crystal	symmetry	system	functional	remark	result
In5AlP4As2	P3m1	+3% biaxial strain in the (11-20) plane, other dimensions held	DFT-r2SCAN	-	energy relative to the unstrained cell 21.89 meV/atom; mean in-plane stress, positive in tension 4.258 GPa
CsPdO6Br	P312	+2.25% biaxial strain in the (11-20) plane	PET-OMat-S (machine-learned potential)	-	energy relative to the unstrained cell 4.985 meV/atom; mean in-plane stress, positive in tension 2.011 GPa
Nb7Mo	P4/mmm	biaxial ε∥ = +1.5%, (110) plane	r2SCAN+D3(BJ)	doubtful	energy relative to the unstrained cell 3.984 meV/atom
MgPtNiIn	F-43m	under uniaxial strain of -1% in the [111] direction	PET-OMAD-S (machine-learned potential)	-	energy relative to the unstrained cell 0.945 meV/atom; uniaxial stress, positive in tension -1.993 GPa
CaNaAuGeS4	C2	biaxial ε∥ = -4.5%, (010) plane	DFT-r2SCAN	doubtful: two programs disagree under PBEsol	energy relative to the unstrained cell 25.84 meV/atom
IrCo5Ni	Cmmm	(100)-plane biaxial strain: +3%, cell clamped out of plane	MACE-MPA-0 (machine-learned potential)	-	energy relative to the unstrained cell 28.04 meV/atom; mean in-plane stress, positive in tension 11.84 GPa
Ca2Au2AsSb	P3m1	+3% biaxial strain in the (0001) plane, other dimensions held	MACE-MPA-0 (machine-learned potential)	-	energy relative to the unstrained cell 22.29 meV/atom; mean in-plane stress, positive in tension 4.505 GPa
WMoSSe2Te	P3m1	-1% biaxial strain in the (0001) plane	rev-vdW-DF2	-	energy relative to the unstrained cell 3.040 meV/atom; mean in-plane stress, positive in tension -2.244 GPa
MgZnPt6	Fm-3m	(111)-plane biaxial strain: -2.4%, cell clamped out of plane	PET-OMAD-S (machine-learned potential)	-	energy relative to the unstrained cell 25.66 meV/atom; mean in-plane stress, positive in tension -12.82 GPa
C2H6N10S2	P-1	(001)-plane biaxial strain: +1%, cell clamped out of plane	rVV10	-	energy relative to the unstrained cell 0.389 meV/atom; mean in-plane stress, positive in tension 0.573 GPa
Nb2Ni2Zn3	C2/m	+2% strain along [010], no Poisson relaxation	SevenNet-l3i5 (machine-learned potential)	-	energy relative to the unstrained cell 3.500 meV/atom; uniaxial stress, positive in tension 3.808 GPa
Pb4SnSTe4	I4/mmm	-2.4% strain along [001], no Poisson relaxation	PET-OMAD-S (machine-learned potential)	-	energy relative to the unstrained cell 7.546 meV/atom; uniaxial stress, positive in tension -3.381 GPa
U2Ni3Al	P6_3/mmc	under uniaxial strain of +0.8% in the [11-20] direction	SevenNet-0 (machine-learned potential)	-	energy relative to the unstrained cell -7.135 meV/atom; uniaxial stress, positive in tension -4.325 GPa
Mo2Ag3Co3	Amm2	under uniaxial strain of -3% in the [010] direction	PET-OMat-S (machine-learned potential)	-	energy relative to the unstrained cell 6.016 meV/atom; uniaxial stress, positive in tension -4.680 GPa
stannite Cu2CdGeTe4	-	biaxial ε∥ = -1.2%, (001) plane	DFT (LDA)	-	energy relative to the unstrained cell 1.683 meV/atom; mean in-plane stress, positive in tension -0.815 GPa
Mo3Co2NiSi3	P3m1	under uniaxial strain of -1% in the [1-100] direction	PET-OMat-S (machine-learned potential)	-	energy relative to the unstrained cell 0.369 meV/atom; uniaxial stress, positive in tension -0.830 GPa